Compound & System & Theory & Remark & Result \\
\hline
C_O + H near the interface of amorphous HfO2 on amorphous In3GaZn2O8 & 2.5 Å into the a-In3GaZn2O8 from interface 1 & HISS & one site in one model; not checked against measurements & binding energy with respect to atomic H (positive = exothermic binding), q = -1 → -1 4.27 eV \\
an In dangling bond (backed by two As and two O) with added H near the interface of Al2O3 on In-terminated InAs(001) & 1.0 Å into the InAs from interface 1, the upper cation-terminated (001) face of InAs against Al2O3 & HISS & one site in one model; a lower structure may be missing; not checked against measurements & Eb vs. free H atom (EF = Ec of InAs, > 0 if bound) 0.85 eV \\
H at an O vacancy near the interface of SiO2 with the polar faces of 4H-SiC & a-SiO2, 5.0 Å from interface 1 with the Si-terminated (0001) face of 4H-SiC & DFT (r2SCAN) & one site in one model; the passivant doesn't stay bonded at the defect; its depth differs with its charge; not checked against measurements & binding energy with respect to atomic H (positive = exothermic binding), q = +2 → +2 1.80 eV \\
(V_O + H) complex near the interface of an amorphous Al2O3 layer on SnO(001) & 1.1 Å into the a-Al2O3 from interface 1 & HISS & one site in one model; a nearby site is lower; a lower state of another sort isn't counted; not checked against measurements & binding energy with respect to atomic H (positive = exothermic binding), q = +1 → +1 4.02 eV; Eb vs. free H atom (EF = EV of SnO, positive when bound) 3.42 eV; H binding energy Eb (free-atom reference, positive if bound, EF at SnO midgap) 3.22 eV; Eb vs. free H atom (EF = Ec of SnO, > 0 if bound) 3.02 eV \\
C on O's site with added H near the interface of amorphous SiO2 on β-Ga2O3(-201) & β-Ga2O3, 3.2 Å from interface 1 & DFT (r2SCAN) & one site in one model; the passivant doesn't stay bonded at the defect; its depth differs with its charge; not checked against measurements & binding energy with respect to atomic H (positive = exothermic binding), q = -1 → -1 3.90 eV; binding energy (positive if bound) relative to a free H atom (Fermi level at the CBM of β-Ga2O3) 2.35 eV \\
O vacancy with added H near the Al2O3/GaN(0001) interface & Ga-face (0001) GaN/a-Al2O3 interface 1, 1.1 Å into the Al2O3 & DFT (r2SCAN) & one site in one model; includes a wider rearrangement of the stack; not checked against measurements & binding energy with respect to atomic H (positive = exothermic binding), q = +1 → +1 3.57 eV; Eb vs. free H atom (EF = Ec of GaN, > 0 if bound) 2.97 eV \\
B on Si's site with added H near the interface of pseudomorphic Si0.75Ge0.25 on Si(001) & 3.4 Å on the silicon side of interface no. 1 & HISS & one site in one model; the passivant doesn't stay bonded at the defect; not checked against measurements & binding energy with respect to atomic H (positive = exothermic binding), q = -1 → -1 0.18 eV \\
SiO2 on Si0.75Ge0.25(001) strained to Si & Si dangling bond (backed by two Si and one Ge, a centre of the Pb family) with added H near the interface, 0.9 Å into the Si0.75Ge0.25 from interface 1 & HISS & one site in one model; a lower structure may be missing; the same calculation in HSE06 missed its lab check & binding energy with respect to atomic H (positive = exothermic binding), q = 0 → 0 3.51 eV; Eb vs. free H atom (EF = EV of Si0.75Ge0.25, positive when bound) 3.51 eV; H binding energy Eb (free-atom reference, positive if bound, EF at Si0.75Ge0.25 midgap) 3.51 eV; Eb vs. free H atom (EF = Ec of Si0.75Ge0.25, > 0 if bound) 3.22 eV \\
N on Si's site with added H near the interface of Si4O5N2 on Si(001) & 3.9 Å into the Si from interface 1 & DFT (r2SCAN) & one site in one model; not checked against measurements & binding energy with respect to atomic H (positive = exothermic binding), q = 0 → 0 3.19 eV; binding energy relative to an isolated H atom with the Fermi level at the Si valence band maximum (positive = bound) 3.19 eV; H detachment energy to a free atom (electron chemical potential at Si midgap, positive if bound) 3.19 eV; binding energy Eb with respect to a free H atom (EF at the Si CBM, Eb > 0 if bound) 3.11 eV \\
Si on As's site with added H near the interface of Al2O3 on As-terminated In0.5Ga0.5As(001) & depth 3.8 Å in the In0.5Ga0.5As, upper As-terminated (001) face against Al2O3, interface 1 & hybrid DFT (HSE06) & one site in one model; not checked against measurements & Eb vs. free H atom (EF = EV of In0.5Ga0.5As, positive when bound) 2.61 eV; H binding energy Eb (free-atom reference, positive if bound, EF at In0.5Ga0.5As midgap) 2.35 eV; Eb vs. free H atom (EF = Ec of In0.5Ga0.5As, > 0 if bound) 2.09 eV \\
N vacancy with added H near the Al2O3/Al0.25Ga0.75N(0001) interface & 1.5 Å inside Al0.25Ga0.75N from interface 1, Al2O3/Al0.25Ga0.75N on the (0001) Ga face & hybrid DFT (HSE06) & one site in one model; the defect moves or rebonds away from this site; includes a wider rearrangement of the stack; an unsure charge correction; the passivant doesn't stay bonded at the defect; its depth differs with its charge; not checked against measurements & binding energy with respect to atomic H (positive = exothermic binding), q = +3 → +3 0.39 eV; binding energy with respect to atomic H (positive = exothermic binding), q = +2 → +2 2.07 eV; Eb vs. free H atom (EF = EV of Al0.25Ga0.75N, positive when bound) 3.23 eV; H binding energy Eb (free-atom reference, positive if bound, EF at Al0.25Ga0.75N midgap) 1.37 eV \\
N vacancy with added H near the HfO2/GaN(0001) interface & 1.5 Å inside GaN from interface 1, HfO2/GaN on the (0001) Ga face & hybrid DFT (HSE06) & one site in one model; the defect moves or rebonds away from this site; includes a wider rearrangement of the stack; its depth differs with its charge; not checked against measurements & Eb vs. free H atom (EF = Ec of GaN, > 0 if bound) 1.25 eV \\
W_Zn + H near the interface of amorphous Al2O3 on amorphous InGaZn4O7 & 0.0 Å into the a-Al2O3 from interface 1 & hybrid DFT (HSE06) & one site in one model; the passivant doesn't stay bonded at the defect; its depth differs with its charge; not checked against measurements & binding energy with respect to atomic H (positive = exothermic binding), q = +4 → +4 2.68 eV; binding energy with respect to atomic H (positive = exothermic binding), q = +3 → +3 2.38 eV; binding energy with respect to atomic H (positive = exothermic binding), q = +1 → +1 1.61 eV; binding energy of H relative to a free H atom (positive if bound), Fermi level at the VBM of amorphous InGaZn4O7 4.50 eV; binding energy Eb referenced to an isolated H atom, positive for a bound state, for the Fermi level at the middle of the amorphous InGaZn4O7 band gap 3.26 eV; detachment energy of hydrogen as a free atom when the Fermi level lies at the conduction band edge of amorphous InGaZn4O7 2.38 eV \\
N_O + H near the interface of amorphous SiO2 on amorphous InGaZnO4 & 3.0 Å into the a-InGaZnO4 from interface 1 & hybrid DFT (HSE06) & one site in one model; includes a wider rearrangement of the stack; its depth differs with its charge; the passivant doesn't stay bonded at the defect; not checked against measurements & binding energy with respect to atomic H (positive = exothermic binding), q = +1 → +1 3.29 eV \\
N dangling bond (two Si back-bonds) carrying added H in the interface region of Si3N4 on polar GaN & Ga-face (0001) GaN/a-Si3N4 interface 1, 2.7 Å into the Si3N4 & hybrid DFT (HSE06) & one site in one model; a lower structure may be missing; not checked against measurements & H binding energy Eb (free-atom reference, positive if bound, EF at GaN midgap) 4.44 eV; Eb vs. free H atom (EF = Ec of GaN, > 0 if bound) 2.83 eV \\
O dangling bond (backed by three Hf) with added H near the interface of amorphous HfO2 on monolayer MoS2 & 1.5 Å into the a-HfO2 from interface 2 & r²SCAN+rVV10 & one site in one model; the defect moves or rebonds away from this site; a lower structure may be missing; not checked against measurements & binding energy relative to a free H atom, positive if bound, Fermi level at the valence-band top of 1L MoS2 4.59 eV \\